formula, space group, case, theory, remark, result, experiment
strontiofluorite (SrF2), -, "(111) slab, film thickness 13.2 Å", PET-MAD-S 1.6 (machine-learned potential), -, surface energy per unit area 0.45 J m-2, "surface energy 0.42 J/m² (single crystal, (111) face, cleavage)"
CdMnCl4, P2/m, "sheet, 1 layer", r²SCAN+rVV10, -, VBM depth below vacuum 6.97 eV, -
β-Ge3N4, P63/m, -, DFT-PBE, -, calculated band-gap energy 1.75 eV, -
hexagonal Tl3Pb(0001), "P6_3/mmc, hexagonal", film thickness 8.4 Å, rev-vdW-DF2, -, workfunction 3.88 eV, -
rhombohedral ordered Mg0.5Zn0.5O, "R-3m, rhombohedral", "neutral magnesium vacancy, 64-site supercell", DFT-r2SCAN, -, maximum spin magnetic moment on a single atom 0.157 μB, -
monoclinic MgSiO3, "C2/m, monoclinic", -, DFT-r2SCAN, -, E_form -3.03 eV/atom, "MgSiO3 (enstatite, Pbca): formation enthalpy -1548.9 kJ/mol, or -3.2107 eV/atom (298 K)"
trigonal ordered Cd0.5Hg0.5Se(11-20), "P3m1, trigonal", film thickness 6.5 Å, DFT (LDA), -, conduction band minimum below the vacuum level 4.54 eV, -
zinc blende SiC, -, "neutral carbon antisite on the silicon site, 54-site supercell", DFT-PBE, -, average displacement of first-nearest-neighbor atoms away from the defect site -0.201 Å; largest atomic shift in the host crystal 0.201 Å, -
rhombohedral NaCrSe2(11-20), "R-3m, rhombohedral", film thickness 7.6 Å, DFT-PBE, -, conduction band minimum below the vacuum level 4.09 eV, -
rhombohedral In2GaAl2P5, "R3m, rhombohedral", -, r²SCAN0+D4, -, calculated lowest direct bandgap 2.713 eV, -
ZrSeTe, -, "bismuth-on-tellurium substitution in a sheet, with 14.3% bismuth and -2% equibiaxial strain in the sheet plane", DFT-PBE, -, N(E) within ~0.4 eV of E_F 0.384 states/eV per atom, -
L12 Pt3Mn(111), -, film thickness 6.8 Å, DFT-PBE, -, average nearest-neighbor distance 2.752 Å; distance between the top and bottom atomic planes of the slab 4.624 Å; shortest interatomic contact 2.731 Å, -
trigonal Ti3CN2, "P-3m1, trigonal", -, DFT-PBE, -, lattice parameter along the a axis 3.023 Å; unit cell dimension c 7.411 Å, -
Ta5NbC3N3, Imm2, "neutral N vacancy (next to 5 Ta), 36-atom cell", DFT-PBEsol, -, average displacement of first-nearest-neighbor atoms away from the defect site 0.008 Å; largest atomic shift in the host crystal 0.112 Å, -
tetragonal HfSnS4, "P-42_1m, tetragonal", -, DFT-PBE, -, E_form -0.80 eV/atom, -
B2 NiMn(110), "Pm-3m, cubic", film thickness 16.3 Å, WC, doubtful: it includes the strain energy of another functional's geometry, surface energy per unit area 2.24 J m-2, -
Li, -, "(110) thin film, ~11 Å thick, outermost Li replaced by Mg", DFT-PBEsol, -, N(E) within ~0.2 eV of E_F 0.541 states/eV per atom, -
hexagonal Ca3Ag3AsP2, "P-6, hexagonal", -, DFT-HSE06, doubtful: it includes the strain energy of another functional's geometry, ΔE_mix vs. P-62m CaAgAs and P-62m CaAgP 4.952 meV/atom, -
trigonal GaAlPSb(11-20), "P3m1, trigonal", film thickness 8.2 Å, DFT-r2SCAN, doubtful: it includes the strain energy of another functional's geometry, surface energy per unit area 0.49 J m-2, -
Na2SO4-V(001), -, film thickness 9.3 Å, WC, doubtful: it includes the strain energy of another functional's geometry, surface energy per unit area 0.37 J m-2, -
trigonal PdNiBi2(10-10), "P-3m1, trigonal", film thickness 3.7 Å, DFT-PBE, -, average nearest-neighbor distance 2.695 Å; distance between the top and bottom atomic planes of the slab 2.105 Å; shortest interatomic contact 2.672 Å, -
monoclinic Mg2Zn4S3Te3(010), "Cm, monoclinic", film thickness 12.4 Å, DFT-PBEsol, -, VBM depth below vacuum 5.46 eV, -
GaAlN2, P3m1, "C substituting for N (site 5 of 6), 5.56% C", DFT-PBE, doubtful, cell spin magnetic moment 1 μB, -
WC-type NbN(11-20), "P-6m2, hexagonal", film thickness 7.3 Å, DFT-r2SCAN, -, N(E) within ~0.2 eV of E_F 0.507 states/eV per atom, -